First-principles data

r2SCAN+rVV10 predicts that a neutral S atom on Si's site in clean 2-layer Ge/Si(001)-2×1 (2.36 nm² cell) (remark: includes a rearrangement of the surface) has a mean nearest-neighbour S–host distance in the fourth atomic layer, below a dimer row of 2.29 Å.

r2SCAN+rVV10 gives a neutral S atom on Si's site in hydrogen-terminated Si(001)-2×1 surface, in-plane strain +3.0% (positive = tensile) (2.51 nm² cell) an average sulfur–host bond length in the first atomic layer of the surface of 2.45 Å, an average S–host bond length, third atomic layer, beneath a dimer row of 2.39 Å, a mean nearest-neighbour S–host distance in the fourth atomic layer, below a dimer row of 2.42 Å, a mean S–host bond length at a layer-9 site of 2.49 Å and an average S–host bond length in the top atomic layer with the site's H removed of 2.35 Å.